DFT results

At the r²SCAN+U level, NiCu3O6 (space group P2_1) shows a formation enthalpy of -0.7 eV per atom.
According to r²SCAN+U, Hf2NiSrO6 (space group P2_12_12_1) has a formation enthalpy of -3.2 eV per atom.